compound, space group, system, functional, density of states within about 0.4 eV of the Fermi level [states/eV per atom]
AgAl3Cu2, P2/m, "neutral silver vacancy, simulation box of 36 atoms", WC, 0.324